Simulation summary

At the PBEsol level, a single Zn adatom on bare TiC(100) (unreacted with the surface) (remark: the same calculation in r2SCAN+rVV10 missed its lab check) shows an E_bind vs. free atom (> 0 if bound) of 0.38 eV.

At the PBEsol level, a single bismuth adatom on a bare TaC(100) surface (before reaction with the surface) (remark: the same calculation in r2SCAN+rVV10 missed its lab check) shows an E_bind vs. free atom (> 0 if bound) of 3.23 eV.